First-principles data

r2SCAN predicts that orthorhombic Al$_{3}$SbTe$_{2}$ (Immm) has an electronic DOS in a window of about ±0.2 eV centered on the Fermi energy of 0.273 states/eV per atom.

LDA predicts that cubic AlRu$_{4}$Ge$_{3}$ (Im$\bar{3}$m) has an incompressibility of 250 GPa.

HSE06 predicts that RbLiNa2SeS (Imm2) has a lowest ω$_{opt}$(Γ) (< 0 if imaginary) of -128.2 cm-1.

r2SCAN+SOC gives monoclinic SnBa$_{4}$SiS$_{8}$ (Pm) (remark: doubtful: the cell and its end members may not have kept one structure) an excess enthalpy over a mechanical mixture of P21/m Ba$_{2}$SiS$_{4}$ and P21/m Ba$_{2}$SnS$_{4}$ of 8.236 meV per atom.

PBEsol gives hexagonal SnPtLa (P$\bar{6}$m2) an electronic DOS in a window of about ±0.2 eV centered on the Fermi energy of 0.506 states/eV per atom and a mean magnitude of the group velocity on the Fermi surface of 4.465 10⁵ m/s.

HSE06 gives cubic IrMoWTi (F$\bar{4}$3m) an electronic DOS in a window of about ±0.2 eV centered on the Fermi energy of 0.536 states/eV per atom and a mean magnitude of the group velocity on the Fermi surface of 4.367 10⁵ m/s.

LDA predicts that trigonal CdScNaCl$_{6}$ (P3) has a formation enthalpy of -1.80 eV per atom.

rev-vdW-DF2 predicts that CsCl-type PdMn ((001) in-plane biaxial strain of +2.4%) (remark: not the ground state) has an electronic DOS in a window of about ±0.2 eV centered on the Fermi energy of 0.491 states/eV per atom, a spin polarisation in the vicinity of the Fermi level of -45.95 % and a highest spin moment of any atom of 3.917 μB. In experiments on unstrained PdMn (CuAuI type, P4/mmm), the ordered moment is 4.4 μB (for Mn, 298 K, neutron diffraction).

TM gives tetragonal GaZn$_{2}$LiO$_{4}$ (I$\bar{4}$2m) (remark: doubtful: it includes the strain energy of another functional's geometry) a formation enthalpy of -1.74 eV per atom.

PET-OMAD-S (machine-learned potential) gives Pt2Mo-type VNi2 (Immm) (+2% uniaxial strain along [001]) (remark: without LO-TO splitting) a highest phonon wavenumber at q = 0 (without LO–TO splitting) of 276 cm-1.

r2SCAN predicts that cubic PbNi$_{2}$O$_{4}$ (Fd$\bar{3}$m) has a formation enthalpy of -1.10 eV per atom.

BEEF-vdW predicts that tetragonal Al$_{4}$InIr$_{5}$ (P4/mmm) has an electronic DOS in a window of about ±0.2 eV centered on the Fermi energy of 0.251 states/eV per atom.

LDA gives SnSi3 (Pmm2) a maximum zone-centre vibrational frequency of the computational cell of 493.3 cm-1.

PBEsol gives hexagonal AuHf$_{4}$C$_{2}$As (P$\bar{6}$m2) a formation enthalpy of -0.89 eV per atom.

r2SCAN predicts that trigonal CuNiAs$_{2}$ (P$\bar{3}$m1) has an electronic DOS in a window of about ±0.2 eV centered on the Fermi energy of 0.341 states/eV per atom and a mean magnitude of the group velocity on the Fermi surface of 7.156 10⁵ m/s.

HSE03 predicts that orthorhombic YB (Cmcm) (remark: without LO-TO splitting) has a highest phonon wavenumber at q = 0 (without LO–TO splitting) of 939 cm-1.